We ran r²SCAN on the (10-12) surface of Ba3MgTa2O9 (space group P-3m1) and found that its ionization potential is 5.69 eV.